First-principles data

Task: estimate the r²SCAN result for H_i near the SiO₂/GaN interfaces (polar faces of GaN) (4.8 Å into GaN from interface 2, N face (0001̄) of GaN against SiO₂, bonded to 1 N at charge +1 and to 3 Ga at charge -1) (remark: one site in one model; the same calculation in HSE06 missed its lab check).
Answer: spacing of the (q/q−1) and (q+1/q) charge transition levels, U_eff = ε(q/q−1) − ε(q+1/q), at q = 0 -1.55 eV

Q: What does PBE0-D3(BJ) on r2SCAN+rVV10 geometries give for the reaction La-O + CH3OH → La-OCH3 + H-O of one molecule with one La-O bond in a-La₂Si₂O₇ (a single bond of length 2.36 Å selected for low TS energy, target La bound to 6 O, departing O bound to 1 Si plus 2 La at 101° and 165° from the bond) (remark: not checked against measurements; a learned potential made the glass; other bonds change too; the search is unsure in glasses with a metal)?
A: The pre-reactive complex energy relative to the separated reactants (free molecule and empty glass) is -1.01 eV.

Task: estimate the GGA-PBEsol result for in-plane H diffusion at the Ir(111)/TiN(111) coincidence interface (Ti-terminated TiN) (16:13 lattice match, 13.9° rotation, strains of 0.8% and 0.8% in TiN) (remark: the same calculation in r2SCAN missed its lab check; an idealized interface).
Answer: activation energy Q for diffusion parallel to [1̄01], incl. any defect formation 0.50 eV, activation energy Q for diffusion parallel to [12̄1], incl. any defect formation 0.50 eV, activation energy in the easiest direction minus the bulk value 0.07 eV and difference between grain-boundary and bulk activation energies plus segregation energy (lowest-barrier direction) -0.69 eV

Task: estimate the rev-vdW-DF2//r2SCAN+rVV10 result for pyridine adsorbed on Ge(110), with one H on each top Ge atom (non-dissociative adsorption, θ = 0.74 nm⁻²) (remark: not checked against measurements).
Answer: energy of adsorption, negative when adsorption is favorable -0.34 eV

Q: What does DD-PBE0 on HSE06 geometries give for B on Mg's site next to N on O's site in MgO [Fm-3m] (charge +1, spin 1/2, about Cs symmetry, nucleus: Mg with 5 O at 1.99 to 2.18 Å, 1 N at 2.23 Å and 1 B at 2.46 Å, 2.23 Å from the atom with the most spin, mean of 2 alike) (remark: this charge is never the stable one)?
A: The C_Q(²⁵Mg) is 2.05 MHz and the Voronoi atomic spin population ρ is 0.011 electrons.

Task: estimate the HSE06-D3(BJ)//r2SCAN+rVV10 result for the reaction Mg-O-H* + Sn(NMe2)4 → Mg-O-Sn(NMe2)3* + HNMe2 (next cycle's ligand exchange; following O-H* + MgCp2 → O-Mg(C5H5)* + CpH and then O-Mg(C5H5)* + H2O → O-Mg(OH)* + CpH; the grafted Mg is bonded to two O and one OH of the surface) on α-cristobalite SiO2(101) with 4.9 single silanols per nm² (1.63 nm² cell) (remark: r2SCAN+rVV10 missed its lab check on barriers; a barrierless path may exist; the reference surface relaxed to a lower form; the starting fragment isn't quite the equation's).
Answer: forward barrier from the adsorbed state 0.34 eV, E(TS) − E(separated reactants) -1.70 eV, back-reaction barrier from the surface-bound products 0.74 eV and effective barrier with desorption included (largest climb from any state to a later one along the reaction path) 0.96 eV

Task: estimate the rev-vdW-DF2 result for the band of the bend of SiH bonded to Ge and two Si (2 modes per cell) beside the reacting site before the step GeH4(g) → GeH3* + H* (at two bonded surface atoms (bare Ge and bare Ge)) on otherwise hydrogen-terminated Si(110) surface (cell covering 1.3 square nanometres).
Answer: harmonic vibrational frequency (intensity-weighted average) 595 cm^-1

Q: What does r2SCAN on HSE06 geometries give for Sn at the P position in 3C-GaP (charge +1, spin 1, about C3v symmetry, nucleus: Ga with 3 P at 2.35 Å and 1 Sn at 2.53 Å, 2.53 Å from the atom with the most spin) (remark: the ground state is unsure; rough, as it's sensitive to the k-mesh; the isotropic part lacks core polarization; in a test radical the isotropic part was over 25% off the all-electron value)?
A: The isotropic hyperfine parameter a(⁶⁹Ga) is -39.8 MHz and the anisotropic part (A∥ − a_iso)/2 of the ⁶⁹Ga hyperfine interaction is -1.85 MHz.